SiHCl<sub>3</sub> adsorption on the bare alpha-quartz SiO<sub>2</sub>(0001) slab capped by siloxane bridges, molecularly adsorbed at 0.70 per nm² by HSE06-D3//r2SCAN+rVV10 (remark: not checked against measurements) -> adsorption energy, defined as E(adsorbate/surface) − E(surface) − E(free adsorbate) -0.44 eV